DFT results

a-SiO$_2$ with F coverage of 4.1 nm⁻², N atom (bonded to 2 H and C, and to Si of the surface; donating an H bond to O) of intact adsorbed (3-aminopropyl)triethoxysilane, coverage 0.69 per nm² by r2SCAN ΔSCF on r2SCAN+rVV10 geometries (remark: its lab check passed, but had no case like this; one small patch, and a learned potential made the glass; the surface is metastable, as it has a lower form) → E$_B$(N 1s) (adsorbate-free surface E$_{vac}$ = 0, calibrated to one experimental line) 406.26 eV
4H-SiC(000$\bar{1}$):H (1 H per top C), etch step F2(g) → F (on a further H) + F (on the site's neighbour Si), with the surface's C-Si and C-H parted, which frees HF (the first reaction of F2 near the C-Si back bond of (*Si)3CH), 0.98 nm² cell by r2SCAN+rVV10 (remark: on the hexagonally stacked one of this polytype's two terraces; the path was followed in a higher electronic state; charges from the smooth valence density) → sum of the Bader charges of the atoms from the gas phase (products adsorbed) -1.66 e
bare Ag(111), ordered monolayer of the amine C12H27N (R-NH2 → RNH2*, R = dodecyl), 4.63 molecules per nm², 1 per cell by rev-vdW-DF2 → no. of gauche bonds in tails 0 per cell, average number of bonds formed with the substrate 1 per molecule, distance from the adsorbed molecule's N to the surface Ag it is bonded to 2.52 Å
S-site-doped 2H-MoS$_2$ (P63/mmc) with an atomic ratio Te/(S + Te) of 1% (3.7×10²⁰ cm⁻³), bulk layered crystal, periodic array of neutral dopants, at the undoped r2SCAN+rVV10 lattice, no spin-orbit coupling by r2SCAN on r2SCAN+rVV10 geometries (remark: not checked against measurements) → energy of the conduction valley at K relative to the band edge in the undoped host 0.064 eV, Δ energy of the K conduction valley above the CBM, doped vs. undoped 0.023 eV